Computed values

formula; symmetry; functional; shear modulus of elasticity [GPa]; elastic modulus [GPa]
Ti₃B₅C; P6̄2m, No. 189; DFT-r2SCAN; 243; 560
RhHg intermetallic; Pm3̄m, No. 221; DFT-r2SCAN; 43; 118
Gd₂Mg₂CuAg₃ intermetallic; Pn3̄m, No. 224; DFT-PBE; 10; 28
V3SiB4; P-6m2; DFT-r2SCAN; 199.8; 474